Simulation summary

clean (111) surface of iridium, surface Ir atom (bonded to 9 Ir, and to Cl of the adsorbate; level with the adsorbate-free surface's top heavy atom; one of 3 alike) beside reacted SiMe3Cl (split into C3H9Si (on Ir) and Cl (on Ir)), coverage 0.98 per nm² | RPBE ΔSCF on r²SCAN+rVV10 geometries (remark: its lab check passed, but had no case like this; other products may be lower) | core-level Ir 4f7/2 binding energy (from the Fermi level, calibrated to one measured line) 60.45 eV | core-level Ir 4f7/2 binding-energy shift (relative to the substrate's own line) -0.36 eV